Calculated properties

Calculations on a slab cut parallel to the (11-20) plane of CdSiAs<sub>2</sub> (ca. 8 Å thick, in the ordered crystal's own setting, outermost As sites occupied by Bi) with DFT (PBE) yield an IP of 4.4 eV. With DFT (LDA), we obtain for W2MoReS8 (space group Pmm2) an average volume per atom of 17 Å^3/atom.